CrB-type CaSi in Cmcm, orthorhombic, Sc_Ca defect, 1 in every 16 substituted by DFT-PBEsol -> electronic density of states near the Fermi level (within about 0.4 eV) 0.461 states/eV per atom
C3W2Zr2 in R3m, rhombohedral, Fe_W defect (site 1 of 2), 1 in every 8 substituted by DFT-PBEsol -> electronic density of states near the Fermi level (within about 0.4 eV) 0.401 states/eV per atom, spin polarization around the Fermi energy -7.25 %, total spin moment ms of the cell 2.154 μB, largest atomic spin magnetic moment 1.835 μB
TaW2N3 in P-6m2 by DFT (LDA) -> electronic density of states near the Fermi level (within about 0.4 eV) 0.450 states/eV per atom
NbO4Zr in P4/mmm, tetragonal by DFT-PBE (remark: doubtful) -> electronic density of states near the Fermi level (within about 0.4 eV) 0.547 states/eV per atom
rock-salt CdSe by SCAN (remark: doubtful) -> electronic density of states near the Fermi level (within about 0.4 eV) 0.111 states/eV per atom
CN2Nb2Ta in I4mm, tetragonal, P_N defect (next to 2 Nb and 4 Ta), 1 in every 10 substituted by optB88-vdW -> electronic density of states near the Fermi level (within about 0.4 eV) 0.395 states/eV per atom
MoReS2Se2 in P1, triclinic, neutral Mo_i defect, 24 atoms per supercell by rev-vdW-DF2 (remark: doubtful: the cells may differ in a second way, such as a distortion that only some of them made, so their differences needn't come from the stated change) -> electronic density of states near the Fermi level (within about 0.4 eV) 0.441 states/eV per atom
AgLiTa2Te6 in C2/m, monoclinic, neutral Vac_Te defect (next to 2 Li, 3 Ta and 7 Te), 30 atoms per supercell by DFT-PBEsol -> electronic density of states near the Fermi level (within about 0.4 eV) 0.305 states/eV per atom
PtHg2GaPb2 in R-3m, Al substituting for Pt, 1 in 4 by r²SCAN+rVV10 -> electronic density of states near the Fermi level (within about 0.4 eV) 0.392 states/eV per atom
AuCu3-type In3Y in Pm-3m, cubic, neutral In_Y defect, 32 atoms per supercell by DFT-PBEsol (remark: doubtful) -> electronic density of states near the Fermi level (within about 0.4 eV) 0.427 states/eV per atom
ordered ZrS1.5Te0.5 in P3m1, trigonal, biaxially strained by +3% in the ordered crystal's own (0001) plane by DFT (LDA) (remark: doubtful: the average over energy may be far from the value at the Fermi level itself, and can even change the other way) -> electronic density of states near the Fermi level (within about 0.4 eV) 0.528 states/eV per atom
S2Ta3Te4, atomically thin sheet by DFT-PBE -> electronic density of states near the Fermi level (within about 0.4 eV) 0.515 states/eV per atom